First-principles data

When orthorhombic Cd2F8NaZn (Cmmm) is calculated with hybrid DFT (HSE06), the theoretical bandgap energy is 0.93 eV.
We ran hybrid DFT (HSE06) on orthorhombic CsGaO2 (Cmce) and found that its theoretical bandgap energy is 4.76 eV.
We ran hybrid DFT (HSE06) on orthorhombic AuCNa5O5 (Pmm2) and found that its theoretical bandgap energy is 3.13 eV.
When TlPdPaSe3 (Cmcm) is calculated with r2SCAN+rVV10, the theoretical bandgap energy is 0.64 eV.
We ran hybrid DFT (HSE06) on monoclinic Cu2HgSSe3Si (Cm) and found that its theoretical bandgap energy is 1.08 eV.
We ran hybrid DFT (HSE06) on orthorhombic Ag2F8PdTl (Cmmm) and found that its theoretical bandgap energy is 1.61 eV.
When Pb2Br3F (C2/m) is calculated with hybrid DFT (HSE06), the theoretical bandgap energy is 3.34 eV.
We ran hybrid DFT (HSE06) on cubic Ba2InO6Pa (Fm-3m) and found that its theoretical bandgap energy is 5.23 eV.
When monoclinic NaNpO3 (Cc) is calculated with hybrid DFT (HSE06), the theoretical bandgap energy is 2.87 eV.
We ran hybrid DFT (HSE06) on monoclinic Li2N4PuSr2 (C2/m) and found that its theoretical bandgap energy is 1.56 eV.
When (NO)(BrF4) (I4cm) is calculated with hybrid DFT (HSE06), the theoretical bandgap energy is 3.33 eV.
We ran r2SCAN+rVV10 on Sr2Bi3 (Immm) and found that its theoretical bandgap energy is 0.00 eV.
We ran DFT (r2SCAN) on tetragonal InNi2Ti2 (P4/mbm) and found that its theoretical bandgap energy is 0.00 eV.
We ran r2SCAN+rVV10 on monoclinic K3La2NdTe6 (C2/m) (remark: 4f levels left out) and found that its theoretical bandgap energy is 1.78 eV.
When monoclinic Ba4I2SiTe (P2/m) is calculated with hybrid DFT (HSE06), the theoretical bandgap energy is 0.33 eV.
When tetragonal CuRhTa2 (P4mm) is calculated with DFT (r2SCAN), the theoretical bandgap energy is 0.00 eV.
When orthorhombic Se2Ta3 (Aem2) is calculated with hybrid DFT (HSE06), the theoretical bandgap energy is 0.24 eV.
When CsKSiTeS2 (C2/m) is calculated with hybrid DFT (HSE06), the theoretical bandgap energy is 2.88 eV.
We ran r2SCAN+rVV10 on Ba3Pt2Zn2As4 (P-3m1) and found that its theoretical bandgap energy is 0.00 eV.
When orthorhombic In2NbO8Pa (Cmmm) is calculated with DFT (r2SCAN), the theoretical bandgap energy is 3.16 eV.
When cubic CaLa3S4 (Pm-3m) is calculated with r2SCAN+rVV10, the theoretical bandgap energy is 0.00 eV.
When ZrAlSb2 (Amm2) is calculated with DFT (r2SCAN), the theoretical bandgap energy is 0.00 eV.
When orthorhombic F5Na2Rh (Cmcm) is calculated with hybrid DFT (HSE06), the theoretical bandgap energy is 2.92 eV.
We ran DFT (r2SCAN) on Ta2IrSi2 (C2/m) and found that its theoretical bandgap energy is 0.00 eV.
We ran DFT (r2SCAN) on cubic Cu2NTa3 (P4_132) and found that its theoretical bandgap energy is 0.00 eV.
We ran hybrid DFT (HSE06) on monoclinic B2Cu2SSe3 (C2) and found that its theoretical bandgap energy is 2.36 eV.
We ran hybrid DFT (HSE06) on orthorhombic Cs2GeS4Zn (Fddd) and found that its theoretical bandgap energy is 3.97 eV.
We ran hybrid DFT (HSE06) on CaAc2ZrO6 (P21/c) and found that its theoretical bandgap energy is 6.07 eV.
We ran r2SCAN+rVV10 on monoclinic SbSe3Te2Y6 (C2/m) and found that its theoretical bandgap energy is 0.00 eV.
When monoclinic AgF11PdZr2 (C2/m) is calculated with GW (G₀W₀@r2SCAN), the theoretical bandgap energy is 4.82 eV.
When RbPuH2Cl8 (P-1) is calculated with hybrid DFT (HSE06), the theoretical bandgap energy is 2.21 eV.
When monoclinic GaSiTe3 (C2/m) is calculated with hybrid DFT (HSE06), the theoretical bandgap energy is 0.76 eV.